MnFe$_{3}$B$_{4}$ [#6] | r²SCAN | G 169 GPa | Young modulus 402 GPa | Poisson coefficient 0.19 | crystallographic density D$_{x}$ 6.69 g/cc | incompressibility K 215 GPa | universal anisotropy index (5G_V/G$_{R}$ + K$_{V}$/K$_{R}$ − 6) 0.13
Cu5Zn2Al [I4/mmm] | r²SCAN | G 45.1 GPa | Young modulus 122 GPa | Poisson coefficient 0.36 | crystallographic density D$_{x}$ 8.06 g/cc | incompressibility K 143 GPa | universal anisotropy index (5G_V/G$_{R}$ + K$_{V}$/K$_{R}$ − 6) 6.2
ordered Sc$_{2}$In$_{0.5}$Al$_{0.5}$N [#187] | r²SCAN | G 79.3 GPa | Young modulus 192 GPa | Poisson coefficient 0.21 | crystallographic density D$_{x}$ 4.36 g/cc | incompressibility K 111 GPa | universal anisotropy index (5G_V/G$_{R}$ + K$_{V}$/K$_{R}$ − 6) 0.02
Y$_{3}$Ni$_{2}$RhIn$_{3}$ [#189] | r²SCAN | G 26.0 GPa | Young modulus 71.6 GPa | Poisson coefficient 0.38 | crystallographic density D$_{x}$ 7.47 g/cc | incompressibility K 94.6 GPa | universal anisotropy index (5G_V/G$_{R}$ + K$_{V}$/K$_{R}$ − 6) 1.6
LaPtAu [#12] | r²SCAN | G 21.1 GPa | Young modulus 59.3 GPa | Poisson coefficient 0.40 | crystallographic density D$_{x}$ 12.9 g/cc | incompressibility K 100 GPa | universal anisotropy index (5G_V/G$_{R}$ + K$_{V}$/K$_{R}$ − 6) 1.6
Hf2Co2Ni5 [C2/m] | r²SCAN | G 80.3 GPa | Young modulus 212 GPa | Poisson coefficient 0.32 | crystallographic density D$_{x}$ 11.3 g/cc | incompressibility K 197 GPa | universal anisotropy index (5G_V/G$_{R}$ + K$_{V}$/K$_{R}$ − 6) 0.75
TaCu$_{2}$Au$_{3}$ [#123] | r²SCAN | G 43.6 GPa | Young modulus 121 GPa | Poisson coefficient 0.38 | crystallographic density D$_{x}$ 16.1 g/cc | incompressibility K 172 GPa | universal anisotropy index (5G_V/G$_{R}$ + K$_{V}$/K$_{R}$ − 6) 3.5
Ca4PNSe [Cmcm] | r²SCAN | G 43.3 GPa | Young modulus 105 GPa | Poisson coefficient 0.21 | crystallographic density D$_{x}$ 2.96 g/cc | incompressibility K 60.2 GPa | universal anisotropy index (5G_V/G$_{R}$ + K$_{V}$/K$_{R}$ − 6) 0.20